1. β1-Cu₃Al (Fm3̄m), Vac_{Al}⁰, under aluminum-rich conditions: r²SCAN E_form 1.23 eV
2. monoclinic Mg₂Cd₂TeSe₃ (001) surface (C2), terminated by a half-occupied layer of Te, with Cd beneath, from the bulk band edges: HSE06 VBM depth below vacuum 7.00 eV
3. monoclinic KC₆HO₄Cl₂·2H₂O (101̄) surface (P2₁/c), H-terminated, with O (out of CO), H (out of CHO₂), KHO (out of KHOCl), Cl (out of KHOCl), H, CO, CHO₂, CH₂OCl, C, C₂O, C₂O, C, CH₂OCl, CO₂ (out of CHO₂), C (out of CO) and KHOCl beneath: r2SCAN+rVV10 surface formation energy 0.28 J/m²
4. monoclinic KHoP₄O₁₂ (110) surface (C2/c), O-terminated, with Ho beneath, from the bulk band edges: HSE06 (remark: 4f levels left out) VBM depth below vacuum 8.23 eV
5. scheelite-type lutetium vanadate (101) surface, Lu-terminated, with O beneath, from the bulk band edges: HSE06 VBM depth below vacuum 7.04 eV
6. orthorhombic Ca₃AlP₃ (Pnma), La_{Ca}, 4c position, (x, y, z) = (0.07, 0.25, 0.1): HSE06 (+/0) charge transition level above the VBM 1.54 eV, donor ionization energy (+/0) 0.02 eV
7. orthorhombic Fe₅Co (130) surface (Cmmm), terminated by 3 Fe, with Fe₂Co beneath: r²SCAN E_vac − E_F 3.71 eV
8. two-layer pseudowollastonite (monocalcium silicate) (C2/c), Dy_{Ca}, 8f (0.09, 0.24, 0.5): HSE06 (remark: 4f levels left out) (+/-) charge transition level above the VBM 5.73 eV, (+/-) charge transition level below the CBM 0.81 eV
9. triclinic Nb₂SiTe₄ (P1̄): HSE06 theoretical single-layer band gap 0.85 eV
10. monoclinic YBS₃O₁₂ (C2/c), Ge_{B}: HSE06 (+/-) charge transition level above the VBM 3.56 eV, (+/-) charge transition level below the CBM 4.01 eV
11. CaFe3Ti4O12 (Im-3), (211) surface, ending in O over O and O, from the bulk band edges: r2SCAN+U VBM depth below vacuum 6.08 eV
12. hexagonal Dy₃AgGeS₇ (P6₃), antisite Ge on the Dy sublattice: r2SCAN with HSE06 band edges (remark: further charges may be stable; 4f levels left out) acceptor ionization energy (0/-) 0.69 eV, (0/-) charge transition level below the CBM 2.23 eV